Within r²SCAN, Pt3Cs6CP5 in No. 1 (close pair) is found to have an a-axis lattice constant of 9.314 Å, a unit-cell parameter b of 10.24 Å, a c of 10.28 Å and a minimum C–C separation of 1.276 Å.
Within MS0, Ge substituting for Si in Co2PdSi2 in P4/mbm (1 in 12) is found to have a N(E) within ~0.4 eV of E_F of 0.517 states/eV per atom.
MgPt2Zn2Ga2 in R-3m was studied in rev-vdW-DF2, where its N(E) within ~0.4 eV of E_F equals 0.272 states/eV per atom.
Zr4Hf4CN in No. 12 was studied in r²SCAN, where its longitudinal wave speed c_L in a polycrystal equals 4.500 km s⁻¹, its speed of sound (shear waves, polycrystal) equals 2.324 km s⁻¹ and its Θ_D (elastic) equals 291.0 K.